{"compound": "β-K2CO3", "method": "rSCAN", "calculated lowest direct band-gap energy E_dir [eV]": 4.566}